Calculated properties

According to HSE06 on r²SCAN geometries, a Ga atom (bonded to 4 O; 3.09 Å from the defect) at an O vacancy holding one H (charge -1; as H on metal; the missing O was bonded to 3 Ga; nearest metals Ga at 1.9 Å, Ga at 2.1 Å, Ga at 2.4 Å, Ga at 2.7 Å and Ga at 3.4 Å) in amorphous In-Ga oxide (In:Ga = 1:2) (remark: such values missed their lab check; a learned potential made the glass; it may ionize in a larger cell; metals trap two of the electrons, and in HSE06 such forms are almost never as stable as charge +1) has a quadrupole coupling C_Q of ⁷¹Ga of 22.0 MHz.
At the LAK on r²SCAN geometries level, a Zn atom (bonded to 4 O at 1.92 to 2.16 Å) in amorphous phase of InGaZnO4 (3 K/ps quench) (quenched structure 6, no defects) (remark: such values missed their lab check; a learned potential made the glass) shows a quadrupole coupling C_Q of ⁶⁷Zn of -27.4 MHz.
At the r²SCAN level, an In atom (bonded to 5 O; 3.08 Å from the defect) at interstitial H (charge -1; as H on metal; nearest metals In at 1.8 Å, In at 2.0 Å, In at 2.9 Å, In at 3.1 Å and In at 3.1 Å) in a-In2O3 (remark: such values missed their lab check, which had only other elements; a learned potential made the glass; usually not the lowest form at this charge; includes a lasting rearrangement of the glass) shows a quadrupole coupling C_Q of ¹¹⁵In of 275 MHz and a field-gradient asymmetry η of 0.71.
According to HISS + transition-state theory with r²SCAN prefactors, F interstitial in amorphous In-Zn-O (In:Zn = 1:5) (avg. over sites) (remark: a learned potential made the glass; not checked against measurements; a lower hop is often missed; one hop doesn't show how mobile it is) has a log10 of the lowest-barrier hop's rate per second (charge -1, F moves to another place, at 100 °C) of -0.8, a log10 of the lowest-barrier hop's rate per second (charge -1, F moves to another place, at 250 °C) of 3.3 and a log10 of the lowest-barrier hop's rate per second (charge -1, F moves to another place, at 400 °C) of 5.5.
According to r²SCAN+rVV10 on rescaled rev-vdW-DF2 geometries, subsurface B_i in Mo(100) (1.3 B atoms/nm², lowest-energy site within 2.15 Å below the surface) (remark: the same calculation in rev-vdW-DF2 missed its lab check on pure metals; a host atom moved far off its site; metastable, as a structure with a displaced host atom lies lower) has an absorption energy (B taken from gaseous BH3 minus 3/2 H2, negative if exothermic) of -0.64 eV and an energy relative to B on the surface of 1.68 eV.
At the r²SCAN+rVV10 level, the band of the O-H stretch of hydrogen-bonded OH bonded to Si (the lower in wavenumber of 2 such; one mode per cell) at the reacting site after the step O-H* + Hf(OiPr)4 → O-Hf(OiPr)3* + iPrOH on α-cristobalite SiO2(101) surface with 4.9 single silanol groups per nm² (1.6 nm² supercell) (remark: the product may have lower forms) shows a mean length of the stretching bonds of 0.989 Å, a Cartesian force constant between the bond's two atoms (along the bond) of 37.1 eV/Å² and a hydrogen-bond length from H to O of 1.76 Å.
At the r²SCAN level, P trapped at a vacancy of Al in titanium aluminum carbide (Ti2AlC) [P6_3/mmc, hexagonal] (remark: not checked against measurements) shows a log10 of the vacancies per host atom needed to trap half of the P (100 °C) of -46.1, a log10 of the vacancies per host atom needed to trap half of the P (400 °C) of -26.0 and a log10 of the vacancies per host atom needed to trap half of the P (800 °C) of -16.7.
According to LC-ωPBE-D3(BJ)/SMD//B3LYP-D4, the aqueous-phase reaction of OH⁻ with Si(SiH3)F2-SiH3 (Si cluster model) that breaks the Si-Si bond (associative path, 1 extra explicit water, 1 M etchant) (remark: this method missed its lab check; with so few waters the barrier may be far off) has a Gibbs energy barrier at 25 °C (largest rise from the reactants or any minimum reached first) of 55.8 kJ/mol and a log10 of the Eyring rate per bond in s⁻¹ (25 °C, 1 mol/L of etchant) of 3.0.
According to LAK on r²SCAN geometries, an O atom (bonded to 1 In and 2 Zn; 3.54 Å from the defect) at an O vacancy (charge 0; the missing O was bonded to 1 In and 3 Zn; nearest metals Zn at 1.5 Å, Zn at 1.7 Å, Zn at 1.8 Å, In at 2.8 Å and In at 2.9 Å) in amorphous In-Zn-O with In:Zn = 1:2 (remark: such values missed their lab check; a learned potential made the glass) has a quadrupole coupling C_Q of ¹⁷O of 2.87 MHz.
At the r²SCAN ΔSCF on r²SCAN+rVV10 geometries level, an O atom (in C13H17HfO; bonded to C and Hf) of reacted Hf(MeCp)2Me(OMe) (split into C13H17ClHfO (with Cl from the slab, with no bond to the surface) and CH3 (on Si)) on Si(100)-(2×1), with one Cl on each dimer atom (coverage 0.42 per nm²) (remark: not checked against measurements; other products may be lower) shows a core-level O 1s binding-energy shift (relative to O bonded to C and Hf in gaseous Hf(MeCp)2Me(OMe)) of -0.43 eV, an initial-state part of the O 1s shift (relative to O bonded to C and Hf in gaseous Hf(MeCp)2Me(OMe)) of 0.36 eV and a final-state (screening) part of the O 1s shift (relative to O bonded to C and Hf in gaseous Hf(MeCp)2Me(OMe)) of -0.79 eV.
At the HSE06-D3(BJ) on r²SCAN+rVV10 geometries level, bilayer GeI2 (parallel, AbC BcA stacking) (stacking order: bottom → top, anions: uppercase) (remark: not checked against measurements; sensitive to the layer spacing, which this method didn't relax) shows an energy relative to AbC AbC stacking of 9.38 meV per unit cell.
According to ωB97M-V//r²SCAN+rVV10, the ligand transfer F* + GeCl4 → Cl* + GeFCl3, which hands Cl to a top Ga atom (originally bonded to 3 F and 2 O) on fluorinated β-Ga2O3(010), with 11.6 F per nm² (1.37 nm² cell) (remark: not checked against measurements; the surface is metastable, as it has a lower form) has an energy of the most strongly bound state found (relative to the separated reactants) of -1.33 eV.
At the PBEsol on r²SCAN geometries level, an excess Au atom in non-crystalline Ti38B25N37 (relaxed from the largest voids, site-averaged) (remark: not checked against measurements; a learned potential made the glass) shows a solution energy (against bulk Au) of 1.62 eV.
At the HISS level, the S_O defect near the amorphous Al2O3/1L MoS2 interface (site in the amorphous Al2O3 film, 1.4 Å off interface 1, CN = 3 (Al)) (remark: one site in one model; shallow levels aren't counted) shows a stable charge across the gap of monolayer MoS2 of 0.00 e.
At the r²SCAN ΔSCF on r²SCAN+rVV10 geometries level, a surface Zn atom (bonded to 3 O, and to C of the adsorbate; 1.0 Å below the adsorbate-free surface's top heavy atom) beside reacted AlEt3 (split into C4H10Al (on O) and C2H5 (on Zn)) on hydroxylated wurtzite ZnO(0001), with 5.6 bridging OH per nm² (coverage 0.92 per nm²) (remark: its lab check passed, but had no case like this; the slab has an unscreened polarization field; other products may be lower) shows a final-state (screening) part of the Zn 2p3/2 shift (relative to the substrate's own line) of -0.25 eV.
At the HSE06 on r²SCAN geometries level, an O atom (bonded to 2 Ga and 1 Zn; to 2 Ga and 2 Zn without the defect; 2.45 Å from the defect) at an O vacancy holding two H (charge +2; as one H on metal and a hydroxyl; the missing O was bonded to 1 In, 2 Ga and 1 Zn; nearest metals Ga at 1.7 Å, Zn at 2.0 Å, In at 2.2 Å, Ga at 2.9 Å and In at 3.8 Å) in amorphous phase of In-Ga-Zn-O with 2:1:1 cation stoichiometry (remark: such values missed their lab check; a learned potential made the glass) shows a quadrupole coupling C_Q of ¹⁷O of 5.05 MHz.
According to r²SCAN+rVV10//rev-vdW-DF2, CH3 on Si-terminated IrSi(011) (cell axes b < a < c) pre-covered with 7.6 Si/nm² (1.57 nm² surface supercell) (remark: the same calculation in rev-vdW-DF2 missed its lab check on clean surfaces) has an adsorption energy (negative if bound) of -2.83 eV and a change in adsorption energy from the clean surface (positive if weaker) of -0.12 eV.
According to HSE, a C-site vacancy paired with a substitutional Al impurity at the Si site (V_C–Al_Si) in 4H-SiC (hk configuration, C(h) and Si(k) sites, total magnetic moment 1 μ_B for q = 0 and 0 μ_B for q = -1) (remark: the spin is unsure; such energies were too low in their lab check) has a vertical emission energy if radiative (electron capture at charge 0) of 0.25 eV, a vertical photoionization energy (electron release from charge -1) of 1.30 eV, a vertical emission energy if radiative (hole capture at charge -1) of 1.84 eV and a vertical photoionization energy (hole release from charge 0) of 2.89 eV.
At the r²SCAN with semicore states level, an O atom (bonded to 3 Ga at 1.86 to 1.88 Å) in amorphous In-Ga-Zn oxide (In:Ga:Zn = 1:4:1) (defect-free, quenched sample 3) (remark: such values missed their lab check; a learned potential made the glass) shows a quadrupole coupling C_Q of ¹⁷O of 5.16 MHz.
According to transition-state theory with Eckart tunneling on CCSD(T)//ωB97X-D3(BJ), the gas-phase protolysis Ti(OH)3I + H2O → Ti(OH)4 + HI (remark: the same calculation in ωB97M-V missed its lab check on rates; its basis overbinds saddles with such heavy atoms, so the barrier is probably too low) has a log10 of the rate constant in cm³ molecule⁻¹ s⁻¹ (100 °C, high-pressure limit) of -16.6, a log10 of the rate constant in cm³ molecule⁻¹ s⁻¹ (200 °C, high-pressure limit) of -16.0, a log10 of the rate constant in cm³ molecule⁻¹ s⁻¹ (300 °C, high-pressure limit) of -15.6 and a log10 of the rate constant in cm³ molecule⁻¹ s⁻¹ (400 °C, high-pressure limit) of -15.3.
At the r²SCAN+rVV10 level, the band of the rock of CH3 bonded to N (mixed with the antisymmetric N-C stretch of CH3 bonded to N; the 2nd highest in wavenumber of 3 such; 12 modes per cell) at the reacting site after the step Hf(NMe2)4 → Hf(NMe2)3* + NMe2* on Ru(0001), with a quarter layer of O in hcp hollows (2×2) (1.0 nm² cell) (remark: the product may have lower forms) shows a share of the named motion in the band of 78 %.
At the r²SCAN+rVV10 level, a Si dangling bond (backed by three Si, a centre of the Pb family) near the interface of SiO2/Si0.75Ge0.25(110) strained to Si (0.7 Å into the Si0.75Ge0.25 from interface 2, total charge 0, reaction: Si• + HF → Si-F + H) (remark: one path at one site in one model; not checked against measurements) shows a reaction energy from separated reactants to separated products of 0.41 eV.
At the B3LYP-D4/C-PCM level, OH⁻-mediated Sn–O bond scission in the SnO2 model cluster Sn(OH)F2-OSn(OH)3 in water (extra explicit H2O: 3, etchant: 1 mol/L, reaction type: hydrolysis) (remark: this method missed its lab check; the metal has fewer neighbors than in many solids, so may react far more easily than its film; the metal may hold too few waters; ωB97M-V's barriers on metals are below measured ones; forms with a further bridge, which can be much lower, were left out) shows a Gibbs energy rise at 25 °C (between the two points that set ωB97M-V's barrier) of 55.6 kJ/mol.
According to r²SCAN molecular dynamics, the recoil ejection of TiCl from the surface of Cl-modified TiN(100) (N → 3 Cl, 1.4 per nm²), initially bare (single trajectory, E_recoil = 9.946 eV, TiCl with its bridging ligands kicked collectively along the outward normal, 4 Ti–N + 3 Cl–Ti bonds to the surface, Ti depth 2.53 Å below the top atom, cell area 0.71 nm², 0 K, leaving fragment = kicked atoms + ligands still attached − any lost) has a force pulling the departing fragment back (at 100.04 fs) of 0.21 eV/Å, a force pulling the departing fragment back (at 118.9 fs) of -0.50 eV/Å, a force pulling the departing fragment back (at 135.15 fs) of 1.09 eV/Å, a force pulling the departing fragment back (at 154.79 fs) of 2.58 eV/Å and a force pulling the departing fragment back (at 180.05 fs) of 2.83 eV/Å.